wurtzite AlN doped with 25% Sc on the cation sites, with the dopants aligned in continuous columns along the c axis, stress-free, Al36Sc12N48 cell, uniform polarization reversal through the layered hexagonal structure
functional: r2SCAN
spontaneous polarization (half the charge switched along c): 116.8 μC/cm²

Pca2₁ ZrO2 with 6.25% Y on cation sites, compensated by vacancies on 1.56% of O sites, stress-free, one quasi-random Zr30Y2O63 cell, uniform polarization reversal through the tetragonal structure
functional: LDA
spontaneous polarization (half the charge switched along c): 50.2 μC/cm²